Calculated properties

Task: estimate the DD-PBE0 on HSE06 geometries result for Sr on Hf's site next to Ti on Hf's site in HfZrO4 [Pc] (polar orthorhombic phase, Hf and Zr in alternate (001) planes, charge -1, spin 1/2, about C1 symmetry, nucleus: O with 1 O at 2.07 Å, 1 Hf at 2.08 Å, 1 Zr at 2.10 Å and 1 Sr at 2.33 Å, with the most spin) (remark: this charge is never the stable one).
Answer: a_iso(¹⁷O) -52.1 MHz, anisotropic ¹⁷O hyperfine coupling constant b (A∥ = a + 2b) -93.7 MHz, ¹⁷O quadrupole coupling constant -9.61 MHz and site spin magnetisation (Voronoi-cell integration) 0.579 electrons

Task: estimate the PBEsol on HSE06 geometries result for the Cu_{Zn}–In_{Zn} complex in zinc oxide (ZnO) (charge +1, spin 1/2, about C1 symmetry, nucleus: O with 4 Zn at 1.96 to 1.97 Å, 5.03 Å from the atom with the most spin).
Answer: a_iso(¹⁷O) -1.92 MHz, anisotropic ¹⁷O hyperfine coupling constant b (A∥ = a + 2b) -1.54 MHz, ¹⁷O quadrupole coupling constant -0.52 MHz and site spin magnetisation (Voronoi-cell integration) 0.009 electrons

Task: estimate the PBEsol on HSE06 geometries result for an Ag_{Hf} center in monoclinic hafnium oxide [P21/c] (charge -2, spin 1/2, about C1 symmetry, nucleus: O with 4 Hf at 2.10 to 2.27 Å, 4.47 Å from the atom with the most spin).
Answer: a_iso(¹⁷O) -5.27 MHz, anisotropic ¹⁷O hyperfine coupling constant b (A∥ = a + 2b) -2.99 MHz, ¹⁷O quadrupole coupling constant -0.64 MHz and site spin magnetisation (Voronoi-cell integration) 0.019 electrons

Task: estimate the r²SCAN on HSE06 geometries result for Zr on Si's site next to interstitial K in alpha-quartz SiO2 [P3221] (charge 0, spin 1/2, about C1 symmetry, nucleus: O with 1 Si at 1.58 Å and 1 Zr at 2.00 Å, 2.0 Å from the atom with the most spin) (remark: this charge is never the stable one; in a test radical the isotropic part was over 25% off the all-electron value).
Answer: a_iso(¹⁷O) -15.4 MHz and anisotropic ¹⁷O hyperfine coupling constant b (A∥ = a + 2b) -1.79 MHz

Q: What does HSE06 hybrid DFT give for F on O's site next to a vacancy of Hf in HfSiO4 [I41/amd] (charge 0, spin 1/2, about C1 symmetry, nucleus: O with 1 Si at 1.63 Å and 2 Hf at 2.11 to 2.28 Å, 2.82 Å from the atom with the most spin) (remark: this charge is never the stable one)?
A: The a_iso(¹⁷O) is -4.33 MHz, the anisotropic ¹⁷O hyperfine coupling constant b (A∥ = a + 2b) is -4.13 MHz, the ¹⁷O quadrupole coupling constant is 3.07 MHz, the EFG asymmetry parameter η is 0.86, the site spin magnetisation (Voronoi-cell integration) is 0.021 electrons and the PAW-sphere s spin population of the atom is 0.001 electrons.

Task: estimate the PBEsol on HSE06 geometries result for a Hg_{Ga} center in β-gallium oxide [C2/m] (charge 0, spin 1/2, on the Ga site with 6 O at a mean 2.00 Å, about C1 symmetry, nucleus: O with 2 Ga at 1.82 Å and 1 Hg at 2.10 Å, 2.1 Å from the atom with the most spin).
Answer: a_iso(¹⁷O) -57.3 MHz, anisotropic ¹⁷O hyperfine coupling constant b (A∥ = a + 2b) -21.0 MHz, ¹⁷O quadrupole coupling constant 8.06 MHz and site spin magnetisation (Voronoi-cell integration) 0.132 electrons

Q: What does DD-PBE0 on HSE06 geometries give for a Co_{Ge} center in rutile germanium dioxide (charge 0, spin 1/2, about D2h symmetry, nucleus: O with 3 Ge at 1.88 to 1.91 Å, 3.92 Å from the atom with the most spin, mean of 8 alike)?
A: The a_iso(¹⁷O) is -0.42 MHz, the anisotropic ¹⁷O hyperfine coupling constant b (A∥ = a + 2b) is -0.41 MHz, the ¹⁷O quadrupole coupling constant is 8.02 MHz and the site spin magnetisation (Voronoi-cell integration) is 0.001 electrons.

Q: What does DD-PBE0 on HSE06 geometries give for the Hf_{Al}–Hf_{Al} complex in α-alumina [R-3c] (charge -1, spin 1/2, about Ci symmetry, nucleus: O with 2 Al at 1.74 to 1.83 Å and 2 Hf at 2.09 to 2.11 Å, 2.09 Å from the atom with the most spin, mean of 2 alike)?
A: The a_iso(¹⁷O) is 0.10 MHz, the anisotropic ¹⁷O hyperfine coupling constant b (A∥ = a + 2b) is -3.87 MHz, the ¹⁷O quadrupole coupling constant is -2.15 MHz and the site spin magnetisation (Voronoi-cell integration) is 0.055 electrons.

Q: What does DD-PBE0 on HSE06 geometries give for the Mg_{Zr}–Ta_{Zr} complex in monoclinic zirconia (charge 0, spin 1/2, about C1 symmetry, nucleus: O with 2 Zr at 2.02 Å and 1 Mg at 2.12 Å, 2.73 Å from the atom with the most spin) (remark: this charge is never the stable one)?
A: The a_iso(¹⁷O) is -5.89 MHz, the anisotropic ¹⁷O hyperfine coupling constant b (A∥ = a + 2b) is -6.56 MHz, the ¹⁷O quadrupole coupling constant is 1.10 MHz and the site spin magnetisation (Voronoi-cell integration) is 0.037 electrons.

Task: estimate the r²SCAN on HSE06 geometries result for the Al_{Si}–V_{O} complex in zircon-type ZrSiO4 (charge 0, spin 1/2, about Cs symmetry, nucleus: O with 1 Al at 1.71 Å and 2 Zr at 2.12 to 2.14 Å, 1.71 Å from the atom with the most spin) (remark: in a test radical the isotropic part was over 25% off the all-electron value).
Answer: a_iso(¹⁷O) -33.3 MHz and anisotropic ¹⁷O hyperfine coupling constant b (A∥ = a + 2b) -8.31 MHz

Task: estimate the r²SCAN on HSE06 geometries result for the N_{O}–V_{O} complex in cubic yttrium oxide (charge 0, spin 1/2, about C1 symmetry, nucleus: O with 4 Y at 2.22 to 2.35 Å, 2.22 Å from the atom with the most spin) (remark: in a test radical the isotropic part was over 25% off the all-electron value).
Answer: a_iso(¹⁷O) -14.9 MHz and anisotropic ¹⁷O hyperfine coupling constant b (A∥ = a + 2b) -3.60 MHz

Q: What does PBEsol on HSE06 geometries give for Rh on Ti's site in rutile TiO2 [P42/mnm] (charge +1, spin 1, about Cs symmetry, nucleus: O with 3 Ti at 1.93 to 1.98 Å, 3.53 Å from the atom with the most spin, mean of 2 alike)?
A: The a_iso(¹⁷O) is -1.49 MHz, the anisotropic ¹⁷O hyperfine coupling constant b (A∥ = a + 2b) is -0.81 MHz, the ¹⁷O quadrupole coupling constant is 1.21 MHz and the site spin magnetisation (Voronoi-cell integration) is 0.018 electrons.

Q: What does DD-PBE0 on HSE06 geometries give for the F_{O}–Ti_{Mg} complex in magnesium oxide (MgO) (charge +1, spin 1, about C4v symmetry, nucleus: O with 6 Mg at 2.09 to 2.11 Å, 4.69 Å from the atom with the most spin, mean of 4 alike)?
A: The a_iso(¹⁷O) is -0.23 MHz, the anisotropic ¹⁷O hyperfine coupling constant b (A∥ = a + 2b) is -0.12 MHz, the ¹⁷O quadrupole coupling constant is 0.12 MHz and the site spin magnetisation (Voronoi-cell integration) is 0.001 electrons.

Q: What does HSE06 hybrid DFT give for the N_{O}–N_{O} complex in A-type lanthanum oxide (charge +3, spin 1/2, on the O site with 4 La at a mean 2.39 Å and the O site with 4 La at a mean 2.39 Å, about Ci symmetry, nucleus: O with 6 La at 2.35 to 2.87 Å, 4.58 Å from the atom with the most spin, mean of 2 alike)?
A: The a_iso(¹⁷O) is -0.84 MHz, the anisotropic ¹⁷O hyperfine coupling constant b (A∥ = a + 2b) is -0.75 MHz, the ¹⁷O quadrupole coupling constant is 1.28 MHz, the EFG asymmetry parameter η is 0.89, the site spin magnetisation (Voronoi-cell integration) is 0.003 electrons and the spin-up minus spin-down p occupation in the atom's PAW sphere is 0.003 electrons.

Task: estimate the HSE06 hybrid DFT result for an Ir_{Sn} center in cassiterite (tin dioxide) (charge +2, spin 1/2, about D2h symmetry, nucleus: O with 3 Sn at 2.05 to 2.08 Å, 3.8 Å from the atom with the most spin, mean of 4 alike).
Answer: a_iso(¹⁷O) -2.73 MHz, anisotropic ¹⁷O hyperfine coupling constant b (A∥ = a + 2b) -1.22 MHz, ¹⁷O quadrupole coupling constant 6.73 MHz, EFG asymmetry parameter η 0.15, site spin magnetisation (Voronoi-cell integration) 0.006 electrons and spin-up minus spin-down p occupation in the atom's PAW sphere 0.006 electrons

Q: What does HSE06 hybrid DFT give for an Ag_{In} center in c-indium oxide (charge +1, spin 1/2, on the In site with 6 O at a mean 2.18 Å, about Ci symmetry, nucleus: O with 3 In at 2.14 to 2.20 Å and 1 Ag at 2.24 Å, 2.24 Å from the atom with the most spin, mean of 2 alike)?
A: The a_iso(¹⁷O) is -56.6 MHz, the anisotropic ¹⁷O hyperfine coupling constant b (A∥ = a + 2b) is -41.7 MHz, the ¹⁷O quadrupole coupling constant is -3.68 MHz, the EFG asymmetry parameter η is 0.51, the site spin magnetisation (Voronoi-cell integration) is 0.258 electrons and the PAW-sphere s spin population of the atom is 0.009 electrons.